Computed values

- orthorhombic Mg2SiO4 [#36], Na(Si), 1 in 6: GGA-PBEsol (remark: doubtful: the cell isn't fully relaxed) substitution energy E_sub 9.55 eV
- trigonal Bi2Sb4S2Te7 [#156], Se(Te) (site 5 of 7), 1 in 21: HSE06+D3(BJ) (remark: doubtful: the cells may differ in a second way, such as a distortion that only some of them made, so their differences needn't come from the stated change) substitution energy E_sub -0.23 eV